At the r²SCAN level, BaY$_2$Mg$_3$ in No. 123 shows a bulk modulus of 30 GPa.
According to r²SCAN, Ta4CoGe in P4/mcc has a bulk modulus of 222 GPa.
According to r²SCAN, HfTaCo2Ir2Zn2 in P-4m2 has a bulk modulus of 206 GPa.
According to r2SCAN+rVV10, Y$_4$BiAs$_2$Te in No. 10 has a bulk modulus of 74 GPa.
At the r²SCAN level, Y$_4$CoPt$_3$ in No. 25 shows a bulk modulus of 94 GPa.
According to r²SCAN, SrLaAl$_4$ in No. 216 has a bulk modulus of 61 GPa.
At the r2SCAN+rVV10 level, Ba3AlS4Br in Pnma shows a bulk modulus of 45 GPa.
According to r²SCAN, Ca$_4$AgAl$_3$ in No. 25 has a bulk modulus of 35 GPa.
According to r²SCAN, SrPdIn4 in Cmcm has a bulk modulus of 56 GPa.
According to r²SCAN, Ag$_3$Cu$_2$F$_7$ in No. 139 has a bulk modulus of 84 GPa.
At the r2SCAN+rVV10 level, Ga$_2$SnTe in No. 122 shows a bulk modulus of 47 GPa.
According to r²SCAN, Zr$_2$PtAu in No. 11 has a bulk modulus of 160 GPa.